DFT results

| compound | space group | system | theory | remark | result |
|---|---|---|---|---|---|
| FeCoMnNi | P4mm | (1 1 0) slab, 8.2 Å film | DFT (PBEsol) | - | density of states within about 0.2 eV of the Fermi energy 0.704 states/eV per atom; degree of spin polarisation around E_F -38.87 %; largest local magnetic moment (spin contribution) 3.804 μB |
| Mg3Cu5 | Amm2 | (0 1 0) slab, 12.0 Å film | DFT (PBEsol) | doubtful: the k-mesh, or the interpolation on it, may be too coarse | density of states within about 0.2 eV of the Fermi energy 0.380 states/eV per atom |
| NiHI | P63/mmc | (11-20) surface, 4.4 Å film | DFT (PBE) | doubtful | density of states within about 0.2 eV of the Fermi energy 0.348 states/eV per atom |
| RuCoAl2 | P4/mmm | (1 1 0) slab, 6.2 Å film | PW91 | - | density of states within about 0.2 eV of the Fermi energy 1.050 states/eV per atom |
| ordered Ta0.5Nb0.5Ru | P4/mmm | (1 1 0) slab, 6.4 Å film | DFT (PBEsol) | - | density of states within about 0.2 eV of the Fermi energy 0.826 states/eV per atom |
| TaW2Mo | Cmm2 | (010) surface, 11.3 Å film | DFT (PBEsol) | - | density of states within about 0.2 eV of the Fermi energy 0.672 states/eV per atom |
| nickel monoaluminide | R-3m | - | RPBE | - | density of states within about 0.2 eV of the Fermi energy 0.395 states/eV per atom; average electron speed at the Fermi level 6.357 10⁵ m/s |
| ordered PdGe0.5Si0.5 | Pmn2_1 | (1 0 0) slab, 5.2 Å film | DFT (PBE) | - | density of states within about 0.2 eV of the Fermi energy 0.371 states/eV per atom |
| NbBSi2 | R3m | - | DFT (PBEsol) | - | density of states within about 0.2 eV of the Fermi energy 0.409 states/eV per atom; average electron speed at the Fermi level 5.334 10⁵ m/s |
| HfNbCN | P-6m2 | - | DFT (PBEsol) | - | density of states within about 0.2 eV of the Fermi energy 0.382 states/eV per atom; average electron speed at the Fermi level 6.057 10⁵ m/s |
| ZrTiSi2 | P21/m | (100) surface, 5.1 Å film | r2SCAN meta-GGA | - | density of states within about 0.2 eV of the Fermi energy 0.607 states/eV per atom |
| 1T-vanadium(IV) telluride | - | 2D sheet, 4 layers | r2SCAN+rVV10 | - | density of states within about 0.2 eV of the Fermi energy 0.672 states/eV per atom; degree of spin polarisation around E_F 75.30 %; largest local magnetic moment (spin contribution) 1.594 μB |